DFT results

At the r2SCAN+U level, triclinic Li4Fe3Ti3Sb2O16 [P1] shows a volume of 10.7 Å³/atom.

According to r2SCAN+U, huebnerite MnWO4 has a net magnetic moment of 0.00 μB/atom.

At the r2SCAN meta-GGA level, the (211) surface of Cu6ZnSi [Fm-3m] shows a surface energy of 1.52 J/m2.

According to derived from DFT (r2SCAN), CuSi2P3 [Cc] has a band gap of the r2SCAN run from which G0W0 starts of 0.52 eV.

At the r2SCAN meta-GGA level, cubic NaAlO2 [Fd-3m] shows a density of 2.18 g/cm³, an energy above competing phases of 310 meV/atom and a cohesive energy of 5.09 eV/atom. Measurements on NaAlO2 (β, Pna21) find a density of 2.693 g/cm³.

At the r2SCAN meta-GGA level, a (31-1) slab of monoclinic V8MoTc2 [C2/m] shows a surface energy of 3.22 J/m2.

According to vdW-DF-cx, rhombohedral InAsTe3 [R3m] has a net magnetic moment of 0.00 μB/atom.

At the r2SCAN meta-GGA level, monoclinic VP2 [C2/m] shows a mean linear thermal expansion at 300 K in the full quasi-harmonic approximation by r2SCAN of 7.3 10⁻⁶/K and a share of the positive part of the expansion at 300 K that modes with a negative Grüneisen parameter cancel, by r2SCAN of 0.00 %.

At the the RPA on formation and cohesion (on r2SCAN's orbitals) level, matlockite-type BaBrF [P4/nmm] shows a cohesive energy by the RPA of 4.65 eV per atom and a formation energy by the RPA of -3.42 eV per atom.

At the r2SCAN+rVV10 level, a (001) slab of orthorhombic Ba2TiS4 [Pnma] shows a surface energy of 0.41 J/m2.

According to r2SCAN meta-GGA, monoclinic Mn3Pd7 [C2/m] has a largest atomic moment of 4.19 μB, a magnetisation of 0.00 T, a size of the spin polarisation at Fermi level of 0.00 % and a lead of parallel spins over the best other order of -46 meV per magnetic atom.

At the HSE06 hybrid DFT level, monoclinic Li3TaO4 [P2/c] shows a net magnetic moment of 0.00 μB/atom.

According to r2SCAN meta-GGA, Zr4Co2In4Sn [P2/m] has a bulk modulus of 101 GPa.

At the r2SCAN meta-GGA level, orthorhombic Ti4PdCu [Cmmm] shows a shear modulus of 53 GPa and a Young's modulus of 141 GPa.

According to r2SCAN meta-GGA, Fe6Ga [C2/m] has a volume of 11.9 Å³/atom.

At the r2SCAN meta-GGA level, a (110) slab of cubic In8As7P [F-43m] shows a surface energy of 0.59 J/m2.

According to r2SCAN meta-GGA, Heusler Pd2TiAl [Fm-3m] has a shear modulus of 32 GPa and a Young's modulus of 91 GPa.

According to diffusion Monte Carlo on cohesion (with LDA's fixed nodes, against r2SCAN), orthorhombic H6SiC3ONF5 [Pnma] has a correction by diffusion Monte Carlo to the cohesive energy of 0.00 eV per atom.

At the r2SCAN meta-GGA level, monoclinic GeSeS [P2_1/c] shows a formation energy of -0.35 eV/atom.

At the r2SCAN meta-GGA level, monoclinic YScSi2O7 [C2] shows a net magnetic moment of 0.00 μB/atom.

According to r2SCAN+rVV10, a (102) slab of tetragonal Ag2ZnSiTe4 [I-4] has a surface energy of 0.46 J/m2.

According to r2SCAN meta-GGA, tetragonal Hf2ZrSi2 [P4/mbm] has a volume of 18.2 Å³/atom.

At the r2SCAN+rVV10 level, a (010) slab of orthorhombic Na2SiP2 [Ibam] shows a surface energy of 0.42 J/m2.

At the r2SCAN+rVV10 level, a (110) slab of anti-Ruddlesden-Popper Ba4Sb2O shows a surface energy of 0.60 J/m2.